According to rev-vdW-DF2, the band of the C-C stretch of C bonded to three C and Ru (mixed with the antisymmetric deformation of CH3 bonded to C; one mode per cell) at the reacting site after the step Ru(dmbd)(CO)3 → Ru(dmbd)(CO)2* + CO* (dmbd = 2,3-dimethylbutadiene) on pristine Mo(110) (cell area 1.1 nm²) (remark: such values missed their lab check in r2SCAN+rVV10; the product may have lower forms) has a harmonic wavenumber of 1385 cm-1. At the rev-vdW-DF2 on r2SCAN+rVV10 geometries level, the reaction Si-O + HBr → Si-Br + H-O of one molecule with one Si-O bond in amorphous phase of Hf2Si2O5N2 (3-bond average, typical sites) (remark: the same calculation in r2SCAN+rVV10 missed its lab check on reaction energies; a learned potential made the glass; the search is unsure in glasses with a metal; many such bonds gave no path; at some sites the attacked bond doesn't fully break) shows a reaction energy (from the free gas and the empty glass, negative if favourable) of 1.03 eV. According to r2SCAN with HSE06 band edges, substitutional nickel on the hafnium site (Ni_{Hf}) in HfSiO4 (hafnium silicate) (I41/amd, No. 141) (remark: this method missed its lab check on levels) has a zero phonon line (electron capture at charge -1) of 5.25 eV, a relaxation energy (electron capture at charge -1) of 0.95 eV, a mean phonon energy (electron capture at charge -1) of 68 meV, a lower bound on the Huang Rhys factor (electron capture at charge -1) of 13.9, a classical barrier to nonradiative capture (electron capture at charge -1) of 4.86 eV and an emission width at 300 K (electron capture at charge -1) of 0.64 eV. At the one-shot HSE06 on r2SCAN+rVV10 orbitals and geometries level, a free-standing (101) film of 6 cation layers cut from tetragonal (P42/nmc) Hf0.5Zr0.5O2 (indexed on a 3.6 × 3.6 × 5.2 Å cell, Hf and Zr in alternate planes, with 2 H2O taken up on each face, doped with 1 La for Hf and 1 interstitial H per 45 Å² cell, dopants in the outermost cation layer at the face with the higher vacuum level before doping) (remark: not checked against measurements; sensitive to the arrangement of H; the k-mesh can miss a band edge) shows an ionisation energy (face with the higher vacuum level before doping) of 7.10 eV, an ionisation energy (face with the lower vacuum level before doping) of 7.71 eV, an electron affinity (face with the higher vacuum level before doping) of 0.97 eV, an electron affinity (face with the lower vacuum level before doping) of 1.58 eV and a calculated band gap (counting any surface states) of 6.1 eV. At the r2SCAN+rVV10 level, a Cl atom (bonded to Hf; Cl-Hf 2.34 Å; one of 2 alike) of intact adsorbed HfCl4 on amorphous SiO2 with 2.1 OSiMe3 and 2.1 OH per nm² (coverage 0.69 per nm²) (remark: one small patch, and a learned potential made the glass; the surface is metastable, as it has a lower form) shows a height above the adsorbate-free surface's top heavy atom of -0.1 Å. According to r2SCAN with a full core hole, an O atom (neighbours Ga at 1.81 Å (which has 4 O), Ga at 1.84 Å (4 O), In at 2.25 Å (6 O)) in amorphous indium-gallium oxide (1:5 In:Ga) (quenched sample no. 8, free of defects, convolved with a 1 eV broadening function, energies calibrated on the observed peak of ZnO) (remark: such values missed their lab check; a learned potential made the glass) has an onset of the O K-edge absorption (where the cross-section reaches 0.25 Mb) of 532.56 eV, a centroid of the O K-edge absorption (over 528 to 548 eV) of 538.66 eV, a peak energy of the O K-edge absorption (1st of 2 peaks) of 534.2 eV and a peak energy of the O K-edge absorption (2nd of 2 peaks) of 537.2 eV. At the r2SCAN+rVV10 level, a lone Cu adatom on the Ag-alloyed Al(111) surface, with Ag in 25% of top-layer sites (remark: not checked against measurements; the added element's arrangement is assumed) shows a hopping diffusion barrier in the easiest direction of 0.274 eV and a barrier for exchange with a surface atom of 0.489 eV. At the RPBE level, a boron–nitrogen defect pair (B_{N}–N_{B}) in h-boron nitride (P63/mmc, No. 194) (charge 0, at the measured lattice, C1 point symmetry with approximate Cs) shows a bond length B-N (the shortest at the defect, 96-site cell, one k-point) of 1.346 Å.